formula  space group  case  functional  remark  result  measured
tantalum mononitride  P-6m2  -  r2SCAN  -  modulus of rigidity (G) 254 GPa; Young's modulus of elasticity 618 GPa  TaN (ε, P-62m): Young's modulus 575.65 GPa (293 K)
PdVSi  Pnma  element: Si, hole: whole  r²SCAN, with a whole hole  may be 1 to 2 eV off in a magnet with no gap  Si K-edge E0 (first inflection, FCH) 1839.3 eV; position of the first Si K-edge XANES peak (full core hole) 1842.5 eV; energy of the strongest Si K-edge peak (full core hole) 1842.5 eV  -
Cu2Au6Al  P42/mnm  -  r2SCAN  -  ΔEf -0.15 eV atom⁻¹  -
ThMn12-type titanium dodecaberyllide  -  -  the RPA on formation and cohesion (on r²SCAN's orbitals)  from hcp Ti  formation energy in the random phase approximation -0.14 eV atom⁻¹  -
Al6Cu5LiTe12  P222_1  -  r2SCAN  -  ΔEf -0.49 eV atom⁻¹  -
Rb5GeO3N2H3  P-1  -  B3LYP  -  ΔEf -0.96 eV atom⁻¹  -
Bi2NiO5  P-1  -  r²SCAN+U+rVV10  -  volumetric mass density 9.59 g cm⁻³; energy above the convex hull of competing phases 56 meV atom⁻¹  -
Mn3Nb2Zr2  P6/mmm  -  r2SCAN  -  volumetric mass density 7.24 g cm⁻³; energy above the convex hull of competing phases 27 meV atom⁻¹; cohesive energy per atom 4.93 eV atom⁻¹; DOS at EF 0.63 per eV per atom  -